r2SCAN+rVV10 run on CaCo2SiO6 in C2/m, temperature: 300 finished: c-axis lattice thermal conductivity at room temperature from the Boltzmann transport equation with r2SCAN = 10.34 W/m·K
linear response in r2SCAN run on rock-salt hafnium mononitride in Fm-3m finished: λ = 0.96
a learned potential, harmonic, on a structure that the potential relaxed and DFT didn't run on TlLaO3 in R-3 finished: wavenumber of the lowest-lying q = 0 optical phonon computed with an ML potential (negative for an unstable mode) = 89 cm-1, highest zone-centre mode wavenumber from an ML force field neglecting LO/TO splitting = 553 cm-1, lowest cell-doubling zone-boundary phonon frequency (MLIP, imaginary modes shown as negative) = 25 cm-1, wavenumber of the largest imaginary mode from a machine-learned force field (written as negative, 0 if absent) = 0 cm-1, MLIP maximum phonon frequency = 573 cm-1, average phonon frequency from a machine-learning interatomic potential = 256 cm-1
DFT (r2SCAN) run on PbBiMnO4 in Pbam finished: maximum on-site magnetic moment = 3.26 μB, volume magnetization μ_0M = 0.00 T, ferromagnetic stabilization energy relative to the lowest competing magnetic order = -52 meV per magnetic atom
r2SCAN with the coupling to phonons run on Nb2MoSe in P4/nmm, spin-orbit: if heavy finished: Sommerfeld constant from r2SCAN with any spin-orbit coupling correction included = 16.28 mJ/(mol K²)
DFT (r2SCAN) run on Ba2YbSc2S6 in C2/c finished: rigidity modulus = 29 GPa, modulus of elasticity = 74 GPa
Boltzmann equation in r2SCAN+rVV10 run on chalcopyrite BeSnN2, temperature: 300 finished: r²SCAN+rVV10 κ_l,avg at room temperature = 28.2 W/m·K, lowest principal lattice thermal conductivity at room temperature from the phonon Boltzmann equation with r2SCAN force constants = 26.51 W/m·K, ratio of largest to smallest principal lattice thermal conductivity at room temperature from the phonon Boltzmann equation at the r²SCAN level = 1.10, r2SCAN BTE mode-averaged phonon linewidth normalized by frequency at room temperature = 0.46 %, relative coherence contribution to the lattice thermal conductivity at room temperature (BTE, r2SCAN) = 0.98 %
DFT (r2SCAN) run on Ti3Cu in Pm-3n finished: rigidity modulus = 55 GPa, modulus of elasticity = 145 GPa
DFT (r2SCAN) run on AcTaO4 in Cmc2_1 finished: density ρ = 9.17 g/cm^3, formation energy ΔE_cp relative to the most competing phases = -85 meV per atom, cohesive energy per atom = 7.31 eV atom⁻¹
DFT (r2SCAN) run on Nd3Ga5O12 garnet (remark: 4f levels left out) finished: calculated VBM–CBM gap = 3.84 eV
r2SCAN+rVV10 run on MgBi2 in R3m, non-spin-polarized finished: E_form = -0.10 eV atom⁻¹
BSE on r2SCAN run on SiSF8 in R3 finished: S K-edge linear dichroism = 2.11 Mb, BSE depth of the lowest-energy S K-edge XAS peak below the CBM = 8.4 eV
r2SCAN+rVV10 run on NiPtSe2Br2 in P-3m1 finished: bulk modulus B_0 = 35 GPa
DFT (r2SCAN) run on LiMo2N3 in P6_3/mcm finished: magnetization M = 0.17 μB per atom
a learned potential, on a structure that the potential relaxed and DFT didn't run on SnGe2Se3 in C2/m finished: MLIP-relaxed volume (no DFT relaxation) = 25.02 Å³ per atom, MLFF formation energy E_form of the MLFF-optimised structure without DFT re-optimisation = -0.300 eV atom⁻¹, MLP-predicted formation energy with respect to competing phases for a structure relaxed by the MLP only, without DFT = 38 meV per atom
AMSET without the carriers' screening of phonons (r2SCAN's bands fitted to HSE06's, with spin-orbit coupling) run on Zr10Rh9CuSn2Bi8 in P-4, temperature: 900, bands: hse06, carriers: electrons, doping: 19 finished: μ_e (AMSET, 900 K) = 9 cm² V⁻¹ s⁻¹, electron drift mobility along the second-best axis at T = 900 K from AMSET = 3 cm² V⁻¹ s⁻¹, fraction of electron scattering due to polar phonons in the pure crystal at 900 K = 97 %, polar optical phonon scattering rate of electrons in the pure crystal at 900 K = 106.3 per ps, electron mobility at n = 10¹⁹ cm⁻³ and 900 K (AMSET) = 9 cm² V⁻¹ s⁻¹, AMSET n-type conductivity at 900 K for n = 10¹⁹ cm⁻³ = 14 S/cm
DFT (r2SCAN) run on Ta4WSi3 in I4/mcm finished: density ρ = 13.31 g/cm^3, formation energy ΔE_cp relative to the most competing phases = 4 meV per atom, cohesive energy per atom = 7.30 eV atom⁻¹, electronic DOS g(E_F) = 0.50 per eV per atom
hybrid DFT (HSE06) run on Ge4Se in Immm finished: V/N = 25.3 Å³ per atom
r2SCAN+rVV10 run on Ta2Ru4CdSn in P4/mmm finished: magnetization M = 0.00 μB per atom
DFT (r2SCAN) run on Ag3Au2In in R32 finished: E_form = -0.10 eV atom⁻¹
r2SCAN+U run on Pt2VO6 in C2/m (remark: the magnetic order is undecided) finished: magnetization M = 0.02 μB per atom
AMSET without the carriers' screening of phonons (r2SCAN's bands fitted to HSE06's, with spin-orbit coupling) run on ScGeSbTe4 in Pnma, temperature: 900, bands: hse06, carriers: holes, doping: 19 finished: p-type carrier mobility at 900 K computed with AMSET = 35 cm² V⁻¹ s⁻¹, μ_h (AMSET, 900 K, second-best axis) = 38 cm² V⁻¹ s⁻¹, relative contribution of polar optical phonons to hole scattering in the pure crystal at 900 K = 87 %, hole POP scattering rate at 900 K (undoped crystal) = 110.3 per ps, AMSET carrier mobility at a p-type doping level of 10¹⁹ cm⁻³ and T = 900 K = 33 cm² V⁻¹ s⁻¹, AMSET electrical conductivity at 900 K for a hole concentration of 10¹⁹ cm⁻³ = 67 S/cm
r2SCAN+rVV10 run on Ca2MgBi2 in Pm finished: density ρ = 5.66 g/cm^3, formation energy ΔE_cp relative to the most competing phases = 18 meV per atom, cohesive energy per atom = 3.15 eV atom⁻¹
DFT (r2SCAN) run on Cs2NaAcF6 in Fm-3m finished: V/N = 20.7 Å³ per atom
DFT (r2SCAN) run on RhPtSi in P4/nmm finished: V/N = 14.8 Å³ per atom
r2SCAN+U, harmonic run on LuCu6Ta7O22 in C2 finished: lowest optical phonon frequency at Γ from r2SCAN+U (negative if imaginary) = 48 cm-1, r2SCAN+U wavenumber of the highest optical mode at Γ excluding the non-analytical term = 875 cm-1, wavenumber of the softest cell-doubling mode from r²SCAN+U (negative when imaginary) = 32 cm-1, wavenumber of the largest imaginary mode at the r²SCAN+U level (written as negative, 0 if absent) = 0 cm-1, upper limit of the r²SCAN+U phonon spectrum = 887 cm-1, ⟨ω_ph⟩ (r2SCAN+U) = 340 cm-1
r2SCAN+rVV10, from the optical spectrum run on Au2Zn3 in Cmcm, wavelength: 633, thickness: 10 finished: ħω_p (Drude) = 7.81 eV
DFT (r2SCAN) run on TlAlGe2O6 in I4_1/a finished: bulk modulus B_0 = 47 GPa
DFT (r2SCAN) run on B2O3 in Cc, (201) surface finished: surface energy σ = 0.79 J/m2; vs measured: B2O3 (phase not stated): mean surface energy = 0.096 J/m² (solid)
r2SCAN+rVV10 run on AgTe2 in P-3m1 finished: E_form = 0.02 eV atom⁻¹
TASK run on cubic germanium monotelluride in Fm-3m finished: calculated TASK band gap indirectness (E_dir − E_g) = 0.00 eV
DFT (r2SCAN) run on LaAgMgTeO6 in P21 finished: density ρ = 6.71 g/cm^3, cohesive energy per atom = 4.89 eV atom⁻¹